Compound; Symmetry; Case; Method; Remark; Isotropic component of the aluminum-27 hyperfine interaction [MHz]; ²⁷Al dipolar hyperfine coupling b (A_∥ = a_iso + 2b) [MHz]
AlN; -; Si substituting for Al neighboring a missing Al atom, charge 0, spin 1, about C1 symmetry, nucleus: Al with 4 N at 1.86 to 1.92 Å, 5.03 Å from the atom with the most spin; HSE06; the isotropic part lacks core polarization; -15.0; 0.63
alpha-Al2O3; R-3c; Ga substituting for Al neighboring a Cu interstitial defect, charge 0, spin 1/2, about C3 symmetry, nucleus: Al with 6 O at 1.84 to 1.99 Å, 3.35 Å from the atom with the most spin, mean of 3 alike; DD-PBE0 on HSE06 geometries; "this charge is never the stable one; the isotropic part lacks core polarization"; 3.51; 0.33